Computed values

AlGa$_{3}$As$_{2}$Sb$_{2}$ (Pmm2), (100) biaxial strain, ε = -0.8% by HSE06 -> longest Al bond length in the first coordination shell 2.617 Å, (100) out-of-plane strain 0.440 %